Simulation summary

r2SCAN+rVV10 predicts that a gain peak (mostly the O-H stretch of hydrogen-bonded OH bonded to Si) in the infrared difference spectrum (after less before, reacting groups only, field normal to the surface, 20 cm-1 line width) of the step O-H* + Hf(NEt2)4 → O-Hf(NEt2)3* + HNEt2 on α-cristobalite SiO2(101) with 4.9 single silanols per nm² (1.6 nm² cell) (remark: not checked against measurements; the product may have lower forms) has an infrared intensity gained (per cell, as that of one line of the same height) of 590 km/mol.